{"compound": "NiZn7Pt", "space_group": "Fmm2, No. 42", "system": "lattice parameters set to PtZn7Ag values", "method": "WC", "electronic DOS in a window of about ±0.2 eV centered on the Fermi energy [states/eV per atom]": 0.325}
{"compound": "Mn3FePt4", "space_group": "P2/m", "method": "DFT (PBEsol)", "electronic DOS in a window of about ±0.2 eV centered on the Fermi energy [states/eV per atom]": 0.920, "electron spin polarization in an energy window around E_F [%]": -4.17, "largest single-site spin moment (m_max) [μ_B]": 3.631}
{"compound": "Ga4RhLa2Ge2", "space_group": "I4/mmm, No. 139", "method": "BEEF-vdW", "electronic DOS in a window of about ±0.2 eV centered on the Fermi energy [states/eV per atom]": 0.496}
{"compound": "Cu4RhTa", "space_group": "F-43m, No. 216", "method": "WC", "electronic DOS in a window of about ±0.2 eV centered on the Fermi energy [states/eV per atom]": 0.290}
{"compound": "beta-Nb2C", "space_group": "P-31m", "system": "+2.25% shear strain between [11-20] and [1-100]", "method": "DFT-LDA", "electronic DOS in a window of about ±0.2 eV centered on the Fermi energy [states/eV per atom]": 0.455}
{"compound": "VNi2Si3", "space_group": "R3m", "method": "hybrid DFT (HSE06)", "electronic DOS in a window of about ±0.2 eV centered on the Fermi energy [states/eV per atom]": 0.317}
{"compound": "Pt3Co2IrMo2", "space_group": "Pmm2, No. 25", "method": "DFT-LDA", "electronic DOS in a window of about ±0.2 eV centered on the Fermi energy [states/eV per atom]": 1.157, "electron spin polarization in an energy window around E_F [%]": -10.59, "largest single-site spin moment (m_max) [μ_B]": 1.432}
{"compound": "CoRhCaP2", "space_group": "I-4m2, No. 119", "system": "(100) plane strained biaxially by +1.5%, remaining dimensions unchanged", "method": "N12", "remark": "doubtful: the average over energy may be far from the value at the Fermi level itself, and can even change the other way", "electronic DOS in a window of about ±0.2 eV centered on the Fermi energy [states/eV per atom]": 0.631}